DFT results

| formula | symmetry | system | functional | remark | result |
|---|---|---|---|---|---|
| PtN2O2 | R-3m | - | DFT (LDA) | doubtful: it relaxed to a cell whose proportions differ from the given one's by over 8% | shear modulus (Hill average) 21.56 GPa; Young's modulus (Hill average) 57.76 GPa; elastic constant C11 233.6 GPa; elastic constant C12 70.89 GPa; elastic constant C13 23.66 GPa; elastic constant C33 39.06 GPa |
| vacancy-ordered double perovskite Cs2TeBr6 | Fm-3m | - | HSE06@PBE | - | computed smallest direct gap 2.945 eV |
| AuPdTi2 | Fm-3m | - | TM | - | density of states within about 0.2 eV of the Fermi level 1.627 states/eV per atom; mean Fermi velocity 2.817 10⁵ m/s |
| PbSrLi2P2 | P-3m1 | - | DFT (r2SCAN) | - | energy of formation -0.75 eV/atom |
| NbLiTeO6 | R3 | - | DFT-PBEsol | without LO-TO splitting | top optical phonon 871 cm-1 |
| BiIr4Sb3P4 | P1 | - | hybrid DFT (HSE06) | doubtful | hole mass (harmonic mean over directions) 0.265 m_e |
| ordered In0.6Ga0.4P0.4As0.6 | R3m | - | r2SCAN+D3(BJ)-ATM+SOC | - | volume 24.8 Å³/atom |
| ordered Cs0.25Rb0.25K0.5Br | P2/m | on the lattice of CsRbK2Cl4 | hybrid DFT (HSE06) | - | computed band gap 5.75 eV |